Calculated properties

- clean amorphous InGaZnO4 surface, B atom (in BCl2; bonded to 2 Cl, and to O of the surface) of reacted BCl3 (split into BCl2 (on O and Zn) and Cl (on Ga)), coverage 0.86 per nm²: PBEsol ΔSCF on r²SCAN+rVV10 geometries (remark: its lab check passed, but had no case like this; one small patch, and a learned potential made the glass; other products may be lower) B 1s core-electron binding energy (CEBE) from the adsorbate-free substrate's vacuum level on a scale anchored to one measured line 198.81 eV
- a-SiO2 in the dried state (surface concentration of free OH: 1.4/nm²) with Si sites that are strained and exposed, reaction SiH3Me → SiCH5* + H* (SiH3Me = methylsilane), 1.45 nm² cell: optB88-vdW//r²SCAN+rVV10 (remark: not checked against measurements; one patch of a glass that a learned potential made; the slab has a lower form) energy change of reaction from isolated reactants to adsorbed products -1.60 eV
- monoclinic HfO2 [P21/c, #14], Hf_i, charge +1, spin 1/2, about C1 symmetry, nucleus: O with 4 Hf at 2.11 to 2.25 Å, 2.24 Å from the atom with the most spin: HSE06 hybrid DFT ¹⁷O principal hyperfine coupling constant (smallest in magnitude) -2.35 MHz, ¹⁷O principal hyperfine coupling constant (middle by magnitude) -3.12 MHz, largest-magnitude principal value of the ¹⁷O hyperfine tensor -9.03 MHz, core contribution to the ¹⁷O Fermi contact term 0.81 MHz
- CH3C(C)CHC(CH3)CO(ads) on Ru(0001): rev-vdW-DF2 (remark: this method missed its lab check) reaction energy to form it from the gases CH4, H2O and H2 4.96 eV
- Si(100)-(2×1), with one F on each dimer atom, C atom (in C2H6Al; bonded to 3 H and Al; one of 2 alike) of reacted AlMe3 (split into C2H6AlF (with F from the slab, on F) and CH3 (on Si)), coverage 0.85 per nm²: PBEsol ΔSCF on r²SCAN+rVV10 geometries (remark: its lab check passed, but had no case like this; other products may be lower) C 1s core-electron binding energy (CEBE) from the adsorbate-free substrate's vacuum level on a scale anchored to one measured line 288.97 eV
- Ni/Mo(110) (single adatom): r²SCAN+rVV10 adatom–Mo bond length (shortest) at the lowest-barrier diffusion transition state 2.33 Å, height above the topmost atom of the clean surface at the saddle point of the lowest-barrier hop 1.82 Å, atoms-in-molecules (AIM) charge at the saddle point of the minimum-barrier hop -0.36 e, absolute Hirshfeld spin moment of the adatom at the saddle point of the easiest hop 0.00 μ_B